1. CaAlSbTe (space group P63mc, no. 186): r2SCAN+rVV10 E_f -0.90 eV/atom
2. NiCu2Be3 (space group P-3m1, no. 164), (10-10) slab, spin-unpolarized: DFT-r2SCAN workfunction 4.64 eV
3. RhTiVO6 (space group P21, no. 4): DFT-r2SCAN density 5.23 g/cm3, energy relative to competing phases 22 meV/atom, E_coh per atom 5.86 eV/atom
4. ReCoP (space group Pnma, no. 62), (112) slab: DFT-r2SCAN workfunction 4.70 eV
5. PtGeS (space group Pca21, no. 29): DFT-HSE06 calculated min. direct gap 1.96 eV, calculated energy gap including spin-orbit interaction 1.40 eV
6. PbNi3O4 (space group P4/nmm, no. 129): r2SCAN+U E_f -1.13 eV/atom
7. ZrZnGe (space group Pnma, no. 62), (013) slab: DFT-r2SCAN surface energy 1.32 J/m2
8. Cs5LaBi4Te10 (space group C2/m, no. 12): r2SCAN+rVV10 density 5.93 g/cm3, energy relative to competing phases 3 meV/atom, E_coh per atom 3.11 eV/atom